Computed values

Task: estimate the r²SCAN with semicore states result for an O atom (bonded to 3 In, 1 Ga and 1 Zn at 1.94 to 2.43 Å) in amorphous InGaZnO4 (defect-free, quenched sample 6) (remark: such values missed their lab check; a learned potential made the glass).
Answer: ¹⁷O NMR quadrupolar coupling parameter C_Q 1.02 MHz

Q: What does LAK on r²SCAN geometries give for an O atom (bonded to 3 In and 1 Ga at 1.81 to 2.52 Å) in amorphous In-Ga oxide (In:Ga = 3:1) (defect-free, quenched sample 2) (remark: such values missed their lab check; a learned potential made the glass)?
A: The ¹⁷O NMR quadrupolar coupling parameter C_Q is -2.89 MHz.

Q: What does r²SCAN give for an O atom (bonded to 2 In and 2 Zn; 3.26 Å from the defect) at interstitial H (charge -1; as H on metal; nearest metals Ga at 1.9 Å, In at 2.0 Å, Zn at 2.5 Å, In at 3.0 Å and In at 3.1 Å) in amorphous 2:1:1 indium-gallium-zinc oxide (remark: such values missed their lab check; a learned potential made the glass; usually not the lowest form at this charge)?
A: The ¹⁷O NMR quadrupolar coupling parameter C_Q is -0.85 MHz and the EFG asymmetry parameter η is 0.18.

Q: What does r²SCAN with semicore states give for an O atom (bonded to 3 In and 1 Zn at 2.15 to 2.34 Å) in amorphous 5:1:6 indium-gallium-zinc oxide (defect-free, quenched sample 1) (remark: such values missed their lab check; a learned potential made the glass)?
A: The ¹⁷O NMR quadrupolar coupling parameter C_Q is -2.09 MHz.